Simulation summary

Task: estimate the HISS result for the neutral As self-interstitial in AgNi$_{2}$AsO$_{6}$ (R3) (40-atom cell).
Answer: total spin moment per cell 13 μB and largest local magnetic moment (spin contribution) 1.762 μB

Q: What does r2SCAN give for substitutional Bi on the Sn site in AgGaSnS$_{4}$ (I-4) (1 in 5)?
A: The total spin moment per cell is 1 μB and the largest local magnetic moment (spin contribution) is 0.155 μB.

Q: What does LDA give for substitutional W on the Al site in B3 AlP (1 in 27) (remark: doubtful: the moment doesn't fit the electron count, so bands are partly filled on this k-mesh)?
A: The total spin moment per cell is 1.743 μB and the largest local magnetic moment (spin contribution) is 1.024 μB.

Task: estimate the MS0 result for substitutional Ta on the Ca site in powellite (CaMoO$_{4}$) (1 in 4).
Answer: total spin moment per cell 2.999 μB and largest local magnetic moment (spin contribution) 0.862 μB

Task: estimate the r2SCAN result for substitutional Ru on the Be site in wurtzite BeO (P6$_{3}$mc) (5.56% Ru).
Answer: total spin moment per cell 1.999 μB and largest local magnetic moment (spin contribution) 1.521 μB

Q: What does vdW-DF-cx give for substitutional Li on the Mg site in MgLa$_{2}$SiO$_{6}$ (I4/m) (1 in 4) (remark: doubtful)?
A: The total spin moment per cell is 0.001 μB and the largest local magnetic moment (spin contribution) is 0.000 μB.

Q: What does r²SCAN+rVV10 give for Co substituting for Si (site 3 of 3) in HP2-SiS2 (P21/c) (1 in 12)?
A: The total spin moment per cell is 3 μB and the largest local magnetic moment (spin contribution) is 1.997 μB.

Q: What does rVV10 give for substitutional Sb on the S site (site 2 of 2) in SeS (P2$_{1}$2$_{1}$2$_{1}$) (1 in 16)?
A: The total spin moment per cell is 1 μB and the largest local magnetic moment (spin contribution) is 0.232 μB.

Task: estimate the r²SCAN+D3(BJ)-ATM result for substitutional N on the O site (site 1 of 5) in NaBaScSi$_{2}$O$_{7}$ (P2$_{1}$/m) (1 in 14).
Answer: total spin moment per cell 1 μB and largest local magnetic moment (spin contribution) 0.587 μB

Task: estimate the SCAN+rVV10 result for substitutional Mn on the Hf site in c-Hf$_{3}$N$_{4}$ (4.17% Mn) (remark: doubtful: the moment doesn't fit the electron count, so bands are partly filled on this k-mesh).
Answer: total spin moment per cell 3.227 μB and largest local magnetic moment (spin contribution) 3.309 μB

Task: estimate the PBEsol result for a neutral S monovacancy (next to 2 La, 1 Na and 3 Sr) in NaSr$_{2}$LaS$_{4}$ (P2/m) (32-atom cell) (remark: doubtful).
Answer: total spin moment per cell 0.444 μB and largest local magnetic moment (spin contribution) 0.016 μB

Q: What does SCAN+rVV10 give for a neutral Y vacancy in Y3Fe4Ga4 (I-42m) (33-atom cell) (remark: doubtful: the cells may differ in a second way, such as a distortion that only some of them made, so their differences needn't come from the stated change)?
A: The total spin moment per cell is 27.08 μB and the largest local magnetic moment (spin contribution) is 2.507 μB.

Q: What does r2SCAN give for Fe substituting for Mg in MgAuF5 (P-1) (1 in 4)?
A: The total spin moment per cell is 4 μB and the largest local magnetic moment (spin contribution) is 4.074 μB.

Task: estimate the HSE06 result for substitutional Ir on the Co site in Co$_{4}$InO$_{8}$ (F-43m) (1 in 8).
Answer: total spin moment per cell 1.999 μB and largest local magnetic moment (spin contribution) 0.953 μB

Q: What does r²SCAN+D3(BJ)-ATM give for a neutral P vacancy in Ba2AuP (R-3m) (28-atom cell) (remark: doubtful: the moment doesn't fit the electron count, so bands are partly filled on this k-mesh)?
A: The total spin moment per cell is 1.25 μB and the largest local magnetic moment (spin contribution) is 0.022 μB.

Task: estimate the r²SCAN+rVV10 result for a neutral Ir monovacancy (site 2 of 7) in Fe$_{3}$Ir$_{13}$ (Amm2) (32-atom cell) (remark: doubtful).
Answer: total spin moment per cell 19.28 μB